VS2, 2D sheet; WC; lowest optical phonon at the zone centre (negative if imaginary): 230.7 cm⁻¹